First-principles data

## Hf2TiC3 (space group P-3m1, trigonal)
GGA-PBEsol results
density: 10.64 g/cm^3
avg. NN distance rNN: 2.243 angstrom
a: 3.194 angstrom
c: 7.787 angstrom
mean distance between the titanium site and the 6 closest atoms: 2.207 angstrom

## Nb2TaN3 (space group P-6m2, hexagonal)
GGA-PBEsol results
density: 10.84 g/cm^3
avg. NN distance rNN: 2.191 angstrom
a: 2.955 angstrom
c: 16.56 angstrom
mean distance between the tantalum site and the 6 closest atoms: 2.191 angstrom

## caesium silver antimony chloride double perovskite (space group Fm-3m, cubic), +3% biaxial strain in the (001) plane
GGA-PBEsol results
density: 3.846 g/cm^3
avg. NN distance rNN: 2.837 angstrom
shortest Cl nearest-neighbour distance: 2.529 angstrom
largest Cl–ligand distance in the first coordination shell: 2.781 angstrom
ε⊥ (normal to the (001) plane): -2.289 %

## InBPSb (space group P3m1, trigonal)
GGA-PBE results
density: 5.556 g/cm^3
avg. NN distance rNN: 2.501 angstrom
a: 3.281 angstrom
c: 26.78 angstrom
mean distance between the boron site and the 4 closest atoms: 2.050 angstrom

## Pd3RuGe2Si2 (space group Pm, monoclinic)
GGA-PBE results
density: 8.418 g/cm^3
avg. NN distance rNN: 2.472 angstrom
a: 5.769 angstrom
b lattice parameter: 3.275 angstrom
c: 6.493 angstrom
conventional unit-cell parameter β: 90.18 °

## BAlAsSb (space group P3m1, trigonal), at 4 GPa
GGA-PBEsol results
density: 4.979 g/cm^3
avg. NN distance rNN: 2.281 angstrom
mean distance between the boron site and the 4 closest atoms: 2.251 angstrom

## GeO2 (space group I41/amd)
GGA-PBEsol results
density: 5.508 g/cm^3
avg. NN distance rNN: 1.878 angstrom
a: 3.722 angstrom
c: 9.106 angstrom
mean distance between the germanium site and the 6 closest atoms: 1.895 angstrom
measured: GeO2 (α, tetragonal, P42/mnm): density = 6.239 g/cm³ (293 K)

## CaSrZr2O6 (space group P4/mmm, tetragonal)
GGA-PBE results
density: 4.696 g/cm^3
avg. NN distance rNN: 2.244 angstrom
a: 4.157 angstrom
c: 8.312 angstrom
minimum distance from Zr to any other atom: 2.059 angstrom